* InGaZnO4 in a low-density amorphous state at 4.75 g/cm³, Zn atom (neighbours O at 1.85, 1.90 and 1.94 Å; nearest metal Ga at 2.99 Å; 2.65 Å from the defect) at interstitial H (charge +1; as a hydroxyl; nearest metals Ga at 2.4 Å, Zn at 2.5 Å, Zn at 2.7 Å, Zn at 2.7 Å and Zn at 3.2 Å): LAK on r2SCAN geometries (remark: such values missed their lab check; a learned potential made the glass) ⁶⁷Zn quadrupolar coupling constant C_Q 51.2 MHz, EFG asymmetry parameter η 0.47
* bare α-Al2O3(0001), C atom (in C3H9Si; bonded to 3 H and Si; C-Si 1.90 Å) of the adsorbed product of the step SiMe3Cl → SiMe3* + Cl*, coverage 0.73 per nm²: HSE06 ΔSCF on r2SCAN+rVV10 geometries (remark: its lab check passed, but had no case like this; the product may have lower forms) carbon 1s ionisation energy referred to the adsorbate-free surface's vacuum level after calibration against a single measured line 289.53 eV
* single Ru adatom on monolayer MoS2 under 1.5% of biaxial tension: rev-vdW-DF2 (remark: the same calculation in r2SCAN+rVV10 missed its lab check on metal adatoms) Eb of the adatom relative to the free atom (negative = bound) -3.260 eV
* cubic Cu (copper) [Fm-3m], substitutional-interstitial Si-H pair (Si on the Cu site), supercell of 108 sites, pair distance 3.99 Å, 1 shared host neighbour, H with 6 neighbouring Cu: r2SCAN relaxation volume change ΔV_rel on pairing -0.2 Å3, max. displacement of a matrix atom 0.06 Å, q_Bader(Si) 0.11 e, shortest Si-Cu interatomic distance 2.50 Å, off-centre shift of silicon relative to its lattice site 0.02 Å, q_Bader(H) -0.28 e
* a single Ti adatom on Si(111), with one H on each top Si atom, including any reaction with the surface: rev-vdW-DF2 (remark: the same calculation in r2SCAN+rVV10 missed its lab check; it reacts with the surface, and a lower structure may well be missing) adsorption energy relative to the isolated gas-phase atom (positive = exothermic) 2.65 eV
* 1,3-cyclohexadiene dissociation (C6H8* → cyclo-CH2CHCHCHCHCH* + H*) on Mo(110), chd: 1,3-cyclohexadiene: optB88-vdW//rev-vdW-DF2 (remark: the same calculation in rev-vdW-DF2 missed its lab check) ETS − EIS, with the adsorbed reactant as initial state 0.27 eV, TS energy vs. gas-phase reactant -2.18 eV
* the aqueous cleavage of the Si-O bond of Si(OH)2F-OSiH3 (a cluster model of SiO2) by H2PO4⁻, 3 further explicit waters, etchant at 1 mol/L, associative path: ωB97M-V/SMD//B3LYP-D4 (remark: this method missed its lab check) E_elec(PC) rel. to isolated reactants -52.0 kJ/mol
* MgO [Fm-3m], N on O's site next to a vacancy of O, in its lowest form at each charge: DD-r2SCAN (remark: not checked against measurements) (+1/0) charge transition level above the VBM 4.18 eV, pressure coefficient of ε(+1/0) − EV -11 meV/GPa, rate of change with pressure of EC − ET for the (+1/0) level 75 meV/GPa
* gaseous N(OH), name: hydroxonitrogen: B2GP-PLYP-D3(BJ)//ωB97X-D3(BJ) (remark: not checked against measurements) ionisation energy (vertical) 10.50 eV, AIE 9.81 eV
* free-standing (111) slab of polar orthorhombic (Pca21) HfO2 with 5 cation layers, polar axis ∥ c, double-sided HCl adsorption at 3 per 45 Å² per face: r2SCAN+rVV10 (remark: not checked against measurements) average nearest-neighbour bond length in cation plane 1 starting from the polarisation's positive face 2.164 Å, average nearest-neighbour bond length in cation plane 2 starting from the polarisation's positive face 2.131 Å, average nearest-neighbour bond length in cation plane 3 starting from the polarisation's positive face 2.123 Å, average nearest-neighbour bond length in cation plane 4 starting from the polarisation's positive face 2.114 Å, average nearest-neighbour bond length in cation plane 5 starting from the polarisation's positive face 2.161 Å
* decomposition of chemisorbed or physisorbed CH3NHCH2CH2 to surface-bound CH3NHCH2CH and H on Ni/Si-terminated NiSi(111): RPBE//rev-vdW-DF2 (remark: not checked against measurements) ΔE_rxn (species adsorbed separately) -0.14 eV
* one Ti adatom on unsupported puckered single-layer SnS: HSE06 (remark: the same atoms are lower as another defect; such sites, shapes and spins missed their lab check) vertical distance of Ti above the outermost atomic plane, charge +1 0.17 Å, atomic charge of Ti by Bader partitioning, total charge +1 1.30 e, total magnetic moment (spin only) in charge state 0 2 Bohr magnetons, d_min(Ti–S) in charge state 0 2.42 Å, vertical distance of Ti above the outermost atomic plane, charge 0 0.12 Å, atomic charge of Ti by Bader partitioning, total charge 0 1.15 e
* single-atom S adsorbate on the Se face of unsupported Janus 2H MoSSe monolayer: r2SCAN+rVV10 (remark: such values missed their lab check) (0/-1) charge transition level above the VBM 2.03 eV, (0/-1) charge transition level below the CBM -0.36 eV, absolute (0/-1) transition level (vacuum level = 0) -3.85 eV
* an extra Zn atom in amorphous LaAlO3, charge +2, Fermi level at mid-gap, mean over cells' lowest sites: r2SCAN+rVV10 on r2SCAN geometries (remark: not checked against measurements; a learned potential made the glass) formation energy with μ_Zn = E(bulk Zn) -0.39 eV, solution energy referenced to the isolated Zn atom -2.07 eV
* FE Hf0.5Zr0.5O2(111) (Pca2_1) between (111)-oriented iridium plates with no voltage across them, 8 cation layers thick, ordered alloy, fcc Ir strained to match the film, abrupt interfaces, single domain, polarization relative to cubic fluorite: TASK on r2SCAN+rVV10 geometries (remark: not checked against measurements) out-of-plane E-field in the film (negative if depolarizing) 0.7 MV/cm
* rutile SnO2 [P42/mnm], N on O's site next to Nb on Sn's site, charge 0: r2SCAN (remark: such values missed their lab check) mean initial-state O 1s binding energy shift of 2 atoms at 3.8 Å from the defect centre, relative to the pristine crystal -0.07 eV
* ion-pair production in the gas phase (e + AlH(OH)2 → Al(OH)2⁺ + H⁻ + e): r2SCAN-D4//ωB97X-D3(BJ) (remark: not checked against measurements; a structure keeps a stray imaginary mode) thermochemical onset at 0 K 10.19 eV
* amorphous Ga-Zn-O with Ga:Zn = 1:2, Zn atom (bonded to 4 O; 3.45 Å from the defect) at an O vacancy holding one H (charge +1; as H on metal; the missing O was bonded to 2 Ga and 1 Zn; nearest metals Ga at 1.8 Å, Zn at 1.9 Å, Zn at 2.5 Å, Ga at 3.2 Å and Zn at 3.6 Å): HSE06 on r2SCAN geometries (remark: such values missed their lab check; a learned potential made the glass; includes a lasting rearrangement of the glass) ⁶⁷Zn quadrupolar coupling constant C_Q -18.3 MHz
* an isolated pair of neutral Nb and Hf atoms, lowest electronic state found, relative to the separate atoms: scalar-relativistic LDA (remark: not checked against measurements; lacks spin-orbit coupling, which matters here) two-body interaction energy at 1.1 Å separation 125.5 eV, two-body interaction energy at 1.2 Å separation 75.99 eV, two-body interaction energy at 1.3 Å separation 45.00 eV, two-body interaction energy at 1.4 Å separation 25.32 eV, two-body interaction energy at 1.5 Å separation 12.99 eV, two-body interaction energy at 1.6 Å separation 5.436 eV
* amorphous phase of Mo80O20, rapidly cooled from the liquid state: PBEsol (remark: a learned potential made the glass) closest O···O contact 2.33 Å, shortest O–Mo nearest-neighbor distance 1.95 Å, closest Mo···Mo contact 2.36 Å
* bare ruthenium(0001) versus amorphous SiO2, OH coverage 4.1 nm⁻², initial uptake of bis(cyclopentadienyl)dihydridomolybdenum with no inhibitor, P_prec = 10 Pa: transition-state theory on optB88-vdW//r2SCAN+rVV10 (no better than guessing on published processes) (remark: r2SCAN+rVV10 missed its lab check on sticking probabilities; first steps on ideal surfaces, not a film's selectivity; one patch of a glass that a learned potential made; the limits are for a further step that takes 1 s or no time; the slab has a lower form; this approach missed its lab check on selectivity; uptake on Ru(0001) may be too high; uptake on SiO2 may be too high) lower estimate of log10 of the relative uptake rate, Ru(0001) vs. SiO2, at T = 150 °C 0.0, lower estimate of log10 of the relative uptake rate, Ru(0001) vs. SiO2, at T = 250 °C 1.1, log10(uptake rate on Ru(0001) / uptake rate on SiO2) at 150 °C, upper limit 2.9, log10(uptake rate on Ru(0001) / uptake rate on SiO2) at 250 °C, upper limit 3.2
* reaction ReOCl2(g) + e⁻ → ReOCl⁻(g) + Cl(g): CCSD(T)//ωB97X-D3(BJ) (remark: not checked against measurements; some of this molecule's thresholds have a large triples correction) thermochemical onset at 0 K 2.04 eV
* clean TiN(100) surface, RuO4 adsorbed on a full inhibitor layer of butanethiol (bound by BuSH → C4H9S* + ½ H2; 5.6 per nm²), A = 1.78 nm² per cell: r2SCAN+rVV10 (remark: the reference layer relaxed to a lower form) shortest O–H distance between the molecule and an inhibitor (O in the molecule, H in the inhibitor) 2.31 Å, vertical distance of the precursor's Ru above the undisturbed layer's highest heavy atom 2.4 Å, adsorbate net charge from Bader analysis -0.39 e
* beta-carborundum, Pt replacing Si: r2SCAN (remark: the spin is unsure) number of singly occupied orbitals in the +2 charge state 0.0, number of singly occupied orbitals in the +1 charge state 1, number of singly occupied orbitals in the -1 charge state 3, Pt local moment for q = +1 (PAW sphere) 0.30 Bohr magnetons, Pt local moment for q = -1 (PAW sphere) 0.91 Bohr magnetons